Simulation summary

Formula  Case  Theory  Remark  Smallest-magnitude ¹⁹F HFC tensor principal component [MHz]  Intermediate-magnitude principal value of the ¹⁹F hyperfine tensor [MHz]  Largest-magnitude principal value of the ¹⁹F hyperfine tensor [MHz]  Core-electron contribution A1c to the ¹⁹F Fermi contact term [MHz]
gallium mononitride  Mg_Ga-F_N associate, charge 0, spin 1/2, about C1 symmetry, nucleus: F with 1 Mg at 1.99 Å and 2 Ga at 2.02 to 2.03 Å, part of the defect, 2.69 Å from the atom with the most spin  HSE  this charge is never the stable one; in a test radical the isotropic part was over 25% off the all-electron value  1115  1120  1395  -36.4
hafnon (hafnium(IV) silicate)  F_O-F_O associate, charge +1, spin 1/2, about C2 symmetry, nucleus: F with 1 Si at 1.79 Å and 2 Hf at 2.22 to 2.35 Å, part of the defect, 1.79 Å from the atom with the most spin, mean of 2 alike  HSE  this charge is never the stable one; in a test radical the isotropic part was over 25% off the all-electron value  774  783  1227  -88.0